crystal; space group; method; lattice constant a [Å]; lattice constant b [Å]; lattice constant c [Å]; density [g/cm³]; mean distance to the nearest neighbour [Å]; β of the conventional cell [°]
CoNiSi2; P21, #4; DFT-r2SCAN; 4.411; 4.416; 4.420; 6.705; 2.312; 90.25